DFT results

Formula, Space group, Method, net spin moment [μB per atom]
CsKSi2H6, R-3m, DFT-r2SCAN, 0.00
rock-salt cerium nitride, -, DFT-PBE, 0.16
Mg2RuH6, "Fm-3m, No. 225", r2SCAN+rVV10, 0.00
SrAs2O6, "P-31m, No. 162", rev-vdW-DF2, 0.00
BaSnI, "P-3m1, No. 164", vdW-DF-cx, 0.00
Re2Al, "I4/mmm, No. 139", DFT-PBE, 0.00
LiY2Ru, Fm-3m, r2SCAN+rVV10, 0.00
PtAlSi, "F-43m, No. 216", DFT-r2SCAN, 0.00
Bi2HgS4, "C2/m, No. 12", DFT-r2SCAN, 0.00
layered LiRhO2, R-3m, r2SCAN+rVV10, 0.00
Ga2SeS, "R3m, No. 160", rev-vdW-DF2, 0.00
TlZr2BBr2, P-3m1, DFT-r2SCAN, 0.00
Cs2Zn3S4, Ibam, DFT-PBEsol, 0.00
La2YIr3Sn3, Amm2, DFT-PBE, 0.00
Y2CdSe4, "P2/c, No. 13", r2SCAN+rVV10, 0.00
AlHF2, "P-1, No. 2", DFT-r2SCAN, 0.00